{"formula": "pseudobrookite-type FeO5Ti2", "case": "(110)-oriented surface, on: cation, u: Fe 0 Ti 0", "xc": "r2SCAN+U with 0 eV on Fe and 0 eV on Ti", "adsorption energy of NH3 on a metal or metalloid ion [eV]": -1.09}
{"formula": "O4TiV2", "sg": "Fd-3m, cubic", "case": "(100)-oriented surface, on: cation", "xc": "r2SCAN+U", "adsorption energy of NH3 on a metal or metalloid ion [eV]": -1.18}
{"formula": "Ca4O5Sr", "sg": "C2/m, monoclinic", "case": "(31-2)-oriented surface", "xc": "r2SCAN meta-GGA", "adsorption energy of NH3 on a metal or metalloid ion [eV]": -0.53}
{"formula": "GeO2", "sg": "C2/m", "case": "(201) surface", "xc": "r2SCAN+U", "adsorption energy of NH3 on a metal or metalloid ion [eV]": -1.62}
{"formula": "bixbyite-type Fe2O3", "case": "(111)-oriented surface, on: cation", "xc": "r2SCAN meta-GGA", "adsorption energy of NH3 on a metal or metalloid ion [eV]": -0.99}
{"formula": "pyrochlore Gd2O7Ru2", "case": "(211)-oriented surface, on: cation", "xc": "r2SCAN meta-GGA", "remark": "with the NH3 split", "adsorption energy of NH3 on a metal or metalloid ion [eV]": -2.11, "adsorption energy of H2O on a metal or metalloid ion less that of NH3 [eV]": 0.57}
{"formula": "MgMnO6Zr2", "sg": "R3, rhombohedral", "case": "(10-11)-oriented surface", "xc": "r2SCAN+U", "remark": "with the NH3 split", "adsorption energy of NH3 on a metal or metalloid ion [eV]": -1.46}
{"formula": "Ca6O8Zr", "sg": "Fm-3m, cubic", "case": "(100)-oriented surface", "xc": "r2SCAN meta-GGA", "adsorption energy of NH3 on a metal or metalloid ion [eV]": -0.63}
{"formula": "Li4Ni3Fe3Sn2O16", "sg": "Cm", "case": "(010) surface", "xc": "r2SCAN+U", "remark": "with the NH3 split", "adsorption energy of NH3 on a metal or metalloid ion [eV]": -2.39}
{"formula": "Sr3Fe2O5", "sg": "Immm", "case": "(001) surface", "xc": "r2SCAN meta-GGA", "adsorption energy of NH3 on a metal or metalloid ion [eV]": -0.59}
{"formula": "BaGd2O4", "sg": "Pnma, orthorhombic", "case": "(001)-oriented surface", "xc": "r2SCAN meta-GGA", "adsorption energy of NH3 on a metal or metalloid ion [eV]": -0.86}
{"formula": "O12WY6", "sg": "R-3, rhombohedral", "case": "(0001)-oriented surface", "xc": "r2SCAN meta-GGA", "adsorption energy of NH3 on a metal or metalloid ion [eV]": -0.76}
{"formula": "Y2MnFeO6", "sg": "P21/c", "case": "(001) surface, on: cation", "xc": "r2SCAN+U", "adsorption energy of NH3 on a metal or metalloid ion [eV]": -1.16}